According to PBEsol, tetragonal AuHf (space group P4/nmm) has a lowest optical-branch frequency at the BZ center (negative for an imaginary mode) of 97.67 cm-1.
According to PBEsol, tetragonal ordered Sc$_{0.6}$Ga$_{0.2}$Al$_{0.2}$N (space group I4mm) has an elastic stiffness c33 of 379.0 GPa, an elastic stiffness c44 of 170.2 GPa, a Voigt-Reuss-Hill Poisson ratio ν$_{VRH}$ of 0.207, an isotropic aggregate V$_{P}$ of 9.366 km/s, a transverse elastic wave velocity in the polycrystal of 5.695 km/s and an elastic-constant Debye temperature T$_{D}$ of 858.8 K.
At the r2SCAN level, Sn7Si9 (space group R3m) shows a mass density of 4.302 g/cm^3, an average nearest-neighbor distance of 2.503 Å, an a of 4.180 Å, a length of lattice vector c of 82.94 Å and a mean distance d$_{avg}$ of the 4 nearest atoms from the Sn site of 2.673 Å.
According to SCAN, orthorhombic Pt$_{3}$Cs$_{2}$Te$_{4}$ (space group Fmmm) (remark: doubtful: it includes the strain energy of another functional's geometry) has a heat of formation of -0.78 eV per atom.